monoclinic BaLaAgS3 in C2/m, neutral Ba(La), supercell size: 36 atoms, reference: pure elements
functional: SevenNet-l3i5 (machine-learned potential)
E_f: 1.49 eV

Co3NiP4 in Pm, neutral P vacancy (next to 5 Co and 1 Ni), 32-atom cell, from the pure elements
functional: HSE06
remark: doubtful: it includes the strain energy of another functional's geometry
E_f: 1.06 eV

PdNi2Ag3In9 in P3m1, neutral Ni vacancy (next to 3 Ag and 8 In), 45-atom cell, from the pure elements
functional: MACE-MPA-0 (machine-learned potential)
E_f: 0.40 eV

Mo2CuAl9 in P312, neutral C interstitial, 36-atom cell, from the pure elements
functional: r2SCAN
E_f: 1.00 eV